DFT results

1. Au-Al compound AuAl [#11], (0 0 1) face, terminated by Al over Au: r²SCAN work function 4.36 eV
2. MgGa2O4 [P4122], F on O's site, site 8d at 0.01 0.26 0.75, in the growth that favours it most: r²SCAN with HSE06 band edges (remark: further charges may be stable) formation energy with Fermi level in mid gap -0.32 eV
3. MgZnSe2 (magnesium zinc selenide) [#160], Zn_Se defect, Wyckoff position 3a (0, 0, 0.13): DD-RSH-CAM transition level above valence band (+2/+1) 2.09 eV, transition level below conduction band (+2/+1) 1.48 eV, transition level above valence band (+1/0) 2.47 eV, transition level below conduction band (+1/0) 1.11 eV, transition level above valence band (0/-1) 3.13 eV, transition level below conduction band (0/-1) 0.44 eV
4. CdTlSb [Pnma], (001) surface, ending in Tl over CdSb: r²SCAN+rVV10 outer atoms move out from slab middle (Tl) 0.28 Å
5. CdCN2 (01-12) [#166], terminated by N over CdC, from the bulk band edges: r²SCAN ionization potential 5.26 eV
6. V2Fe3Ge2 [R3m], (10-11) surface, ending in half a plane of Ge over V, from the bulk band edges: r²SCAN electron affinity 3.96 eV
7. CrPuO3 (chromium plutonium oxide) [#62]: r²SCAN+U sizes of spin moments (with spin-orbit coupling, Cr) 2.35 μB, sizes of spin moments (with spin-orbit coupling, Pu) 4.26 μB, net spin moment (with spin-orbit coupling) 4.85 μB per formula unit
8. C20H26CoF8N4O10 (1 1 0) [#2], terminated by H (out of C2OH) over C (out of C2OH), 2 H (out of FH2), HN (out of H2N), CH (out of COH), C, OH (out of OFH), CN, a half layer of H and CF, from the bulk band edges: r²SCAN+rVV10 electron affinity 2.07 eV